[r²SCAN molecular dynamics] HfO2(-111) (monoclinic, clean surface), one impact of a neutral 50 eV Ar atom, polar angle 75° from the surface normal, flight line 1.67 Å from Hf 0.9 Å down from the top and 1.94 Å from O 0.4 Å down from the top, slab temperature 0 K (remark: not checked against measurements; one trajectory, not a mean): exit angle of the scattered Ar from the surface normal = 76 degrees, angular deflection of the scattered argon from its initial direction = 29 degrees
[r²SCAN molecular dynamics] bare MgO(100), one impact of a neutral 35 eV Ar atom, incident along the normal, aimed at a point 0.1 Å from the middle of the widest gap between the top atoms, on a line that passes 1.40 Å from O at the top and 1.45 Å from Mg at the top, slab at 0 K (remark: not checked against measurements; one trajectory, not a mean): exit angle of the scattered Ar from the surface normal = 17 degrees, angular deflection of the scattered argon from its initial direction = 163 degrees